First-principles data

[DFT-r2SCAN] V3Ir (Fm-3m), neutral Ir vacancy, 32-atom cell: density of states within about 0.4 eV of the Fermi level = 0.701 states/eV per atom
[MS-PBEl] rhombohedral RuNb2Zr2 (R3m, #160) (remark: doubtful: it includes the strain energy of another functional's geometry): energy of formation = -0.15 eV per atom